We ran r²SCAN+rVV10 on monoclinic GaScIn₂N₄ (Cm) and found that its formation energy is -0.57 eV/atom.